Within HISS, a carbon interstitial defect in monoclinic zirconium oxide (space group P21/c) (spin state with total moment 1 μB for defect charge -1 and 0 μB for defect charge -2, metastable form of the defect at charge -2) (remark: one charge is never the lowest (negative U)) is found to have an offset ΔQ of the potential energy curve minima for charge states -1 and -2 of 2.19 amu^½ Å and a peak atomic displacement for the -1/-2 charge-state pair of 0.15 Å. Within optB88-vdW//rev-vdW-DF2, the reaction Ni(tmeda)Cl* + AlH3Cl* → NiH(tmeda)Cl* + AlH2Cl* on Al-terminated NiAl(100) (tmeda: tetramethylethylenediamine) (remark: this method puts whole depositions too far uphill) is found to have a Δ_rE for separately adsorbed species of -0.07 eV. Within rev-vdW-DF2, an ordered monolayer of the carboxylic acid C13H10O2 (R-COOH → RCOO* + ½ H2, R = biphenyl-4-yl) on clean cobalt (0001) surface (3.81 × 10¹⁴ molecules/cm², 2 per cell) (remark: not checked against measurements; uncertain by about 0.2 μB) is found to have an adsorption-induced change in the spin magnetic moment of the ferromagnetic slab of -0.1 μB per molecule. Within r²SCAN+rVV10, a V_O–H pair near the amorphous Al2O3/1L MoS2 heterointerface (1.5 Å from interface 1 on the amorphous Al2O3 side) (remark: one site in one model; the passivant doesn't stay bonded at the defect; includes a wider rearrangement of the stack; an unsure charge correction; its depth differs with its charge; the same calculation in HSE06 missed its lab check) is found to have a trap level E_t(+3/+1) measured from E_V of the MoS2 monolayer of 1.58 eV. Within r²SCAN+rVV10, a freestanding (001)-oriented rutile TiO2 (P42/mnm) film 10 cation layers thick (double-sided adsorption, 4 HF per side per (2×2) cell of 84 Å²) (remark: the same calculation in HSE06 missed its lab check; sensitive to the arrangement of H; the k-mesh can miss a band edge) is found to have an ionisation energy I from bulk E_v (mean of top and bottom faces) of 7.52 eV. The O atom (of those within 4 Å) whose 1s level changes most at an O vacancy (charge +2) in amorphous In-Zn oxide (In:Zn = 2:1) was studied in LAK ΔSCF on r²SCAN geometries (remark: not checked against measurements; a learned potential made the glass; without the cell's charged background, about 0.2 eV higher per unit of positive charge; some sites aren't minima in HSE06; some sites include a lasting rearrangement of the glass), where its average O 1s binding energy shift of 35 sites with respect to the O average in the defect-free film equals 0.25 eV, its E_b(O 1s, lowest of 35 sites) − E_b(O 1s, defect-free film mean) equals -0.97 eV, its O 1s core-level shift (CLS) from the mean O 1s BE of the defect-free film, maximum across 35 sites equals 1.08 eV, its mean O 1s binding-energy shift of the 4 sites coordinated by 2 In and 1 Zn, referenced to the mean for O in the defect-free film equals 0.02 eV, its mean O 1s binding-energy shift of the 3 sites coordinated by 2 In and 2 Zn, referenced to the mean for O in the defect-free film equals 0.09 eV and its mean O 1s core-level binding-energy shift over the 4 sites bonded to 3 In (relative to the O mean in the defect-free film) equals 0.20 eV. Within DD-PBE0 on HSE06 geometries, the iron-nitrogen pair (Fe_Ga–N_i) in gallium(III) nitride (charge -1, spin 3/2, about Cs symmetry, nucleus: N with 1 N at 1.39 Å, 2 Ga at 1.86 to 2.03 Å and 1 Fe at 1.91 Å, part of the defect, 1.91 Å from the atom with the most spin, mean of 2 alike) is found to have an a_iso(¹⁴N) of 0.83 MHz, a dipolar hyperfine coupling T of ¹⁴N (A∥ = A_iso + 2T) of -2.45 MHz, a ¹⁴N quadrupole coupling constant e²qQ/h of -3.60 MHz and a N↑ − N↓ in the atom's Voronoi cell of -0.101 electrons. The etch step (*N)2(*NH)SiF + CHF3(g) → (*N)2SiF2 + *NH(CHF2) (CHF3 breaking the Si-N back bond (to *NH)) on amorphous Si3N4 with 4.3 F and 4.3 NH per nm² (at the Si that starts bonded to F at 1.59, N at 1.69, N at 1.80 and N at 1.84 Å, whose 1.69 Å bond breaks, 1.16 nm² cell) was studied in rev-vdW-DF2//r²SCAN+rVV10 (remark: not checked against measurements; its edge-sharing tetrahedra may be unusually reactive; one patch of a glass that a learned potential made; one site of one small amorphous model; other bonds change too; the surface is metastable, as it has a lower form), where its energy of reaction (infinitely separated reactants to product) equals -2.60 eV.